Simulation summary

crystal; symmetry; system; theory; remark; result
Co3NiGe8; C2; -; r2SCAN meta-GGA; -; density of states N(E) averaged over approximately EF ± 0.4 eV 0.304 states/eV per atom
tetragonal Ru2IrSi3 (110) surface; P4/mmm, no. 123; 6.3 Å film; HSEsol; doubtful; density of states N(E) averaged over approximately EF ± 0.2 eV 0.236 states/eV per atom
orthorhombic In6AlSb7; Imm2, no. 44; neutral aluminum self-interstitial, 28-atom cell, from the pure elements; HSE06 hybrid DFT; doubtful: it includes the strain energy of another functional's geometry; formation energy E_f 2.5 eV
hexagonal Mo4Co3; P6/mmm, no. 191; -; r2SCAN meta-GGA; -; "lattice parameter a 4.729 Å; lattice constant c 4.738 Å; ρ_calc 10.14 g cm⁻³; average nearest-neighbor distance 2.455 Å; mean nearest-neighbour (NN) distance of molybdenum for a coordination number of 14 2.782 Å"
tetragonal Ca2Pt3AuGe4; P-4m2, no. 115; neutral interstitial boron atom, 30-atom cell; HSE06 hybrid DFT; -; density of states N(E) averaged over approximately EF ± 0.4 eV 0.327 states/eV per atom
wurtzite aluminium nitride; -; substitutional palladium on the aluminum site, 1 in 36; r2SCAN meta-GGA; -; ΔE_sub 7.4 eV
trigonal Sc3In2AlN6; P-3m1, no. 164; substitutional oxygen on the nitrogen site (site 3 of 3), 1 in 18; r2SCAN meta-GGA; -; ΔE_sub -1.8 eV
orthorhombic HfTa3Si2 (110) surface; Fmm2, no. 42; 8.8 Å film; r2SCAN meta-GGA; -; surface energy γ 2.5 J m-2